Simulation summary

LaCo2Pt3 [P6/mmm] by DFT (PBE) -> volume per atom 17.3 Å³ per atom
pharmacolite (CaHAsO₄·2H₂O) by r²SCAN+rVV10 -> heat of formation -1.60 eV atom⁻¹
TaHfLaO₆ [Cm] by DFT (PBE) -> total magnetic moment per atom 0.00 μ_B/atom
NbTa₂I₇ [I4/mmm] by hybrid DFT (HSE06) -> calculated bandgap 0.55 eV
BiBaNa [P6̄2m] by r²SCAN+rVV10 -> heat of formation -0.97 eV atom⁻¹
GaSCl [Pca2₁] by r²SCAN+rVV10 -> density 3.22 g/cm^3, energy relative to competing phases -29 meV atom⁻¹, cohesive energy 3.56 eV atom⁻¹
lithium borocarbide (LiBC) [P6₃/mmc] by DFT (r2SCAN) -> calculated Eg (direct) 1.61 eV
VCaNaO₄ [Cmcm] by DFT (r2SCAN) -> density 3.05 g/cm^3, cohesive energy 5.59 eV atom⁻¹
AuAgCs₂Br₆ [Fm3̄m] by r²SCAN+rVV10 -> volume per atom 30.9 Å³ per atom
Ga₂MnCuO₅ [C2/m] by r²SCAN+U -> calculated bandgap 0.21 eV
PtMnLiGe [F4̄3m] by DFT (r2SCAN) -> volume per atom 14.2 Å³ per atom
Co₄O₅ [C2/m] by r²SCAN+U -> total magnetic moment per atom 0.00 μ_B/atom
Co₂La₉N₉ [I4/mmm] by DFT (r2SCAN) -> volume per atom 18.1 Å³ per atom
Cu₅Ca [P6/mmm] by DFT (r2SCAN) -> density 6.72 g/cm^3, energy relative to competing phases -30 meV atom⁻¹, cohesive energy 3.71 eV atom⁻¹, density of states at the Fermi energy 0.38 per eV per atom
VSeBr [Pmmn] by DFT (r2SCAN) -> density 4.62 g/cm^3, energy relative to competing phases 59 meV atom⁻¹, cohesive energy 3.87 eV atom⁻¹, density of states at the Fermi energy 0.35 per eV per atom
K2BaWO5 [Imm2] by hybrid DFT (HSE06) -> calculated Eg (direct) 4.49 eV
RhLaTe [P6₃/mmc] by DFT (r2SCAN) -> heat of formation -1.27 eV atom⁻¹
Cd2B2O5 [Pc] by r²SCANh -> heat of formation -2.06 eV atom⁻¹
CuZr₂ [Cmce] by DFT (r2SCAN) -> total magnetic moment per atom 0.00 μ_B/atom
RuBe2 [P-62m] by DFT (PBE) -> density 6.19 g/cm^3, cohesive energy 4.72 eV atom⁻¹, density of states at the Fermi energy 0.53 per eV per atom
FeTi₂Si₂ [P4/mbm] by DFT (r2SCAN) -> volume per atom 14.0 Å³ per atom
Mn2TlAsTe [I4mm] by r²SCAN+rVV10 -> calculated bandgap 0.71 eV
Al₂Os [I4/mmm] by DFT (r2SCAN) -> density 9.79 g/cm^3, energy relative to competing phases -98 meV atom⁻¹, cohesive energy 5.73 eV atom⁻¹
YLiSe₂ [R3̄m] by r²SCAN+D4 -> density 4.60 g/cm^3, energy relative to competing phases -54 meV atom⁻¹